Compound  Symmetry  Theory  Electron band mass [m0]
Pb4 S4 Se1 Zn1  R3m  DFT (r2SCAN)  0.28